DFT results

Q: What does r²SCAN+rVV10 give for magnesium-doped HfO$_{2}$ in the polar Pca2_1 phase, Mg on 3.12% of cation sites with compensating V_O on 1.56% of O sites (clamped to the polar phase's (111) plane at +2% biaxial strain, in its own lowest orientation, one quasi-random Hf31MgO63 cell)?
A: The CN_eff(Mg) is 5.4, the average bond length l$_{av}$ of Mg is 2.121 Å, the CN_eff(Hf) is 6.6, the average bond length l$_{av}$ of Hf is 2.137 Å, the CN_eff(O) is 3.4 and the average bond length l$_{av}$ of O is 2.137 Å.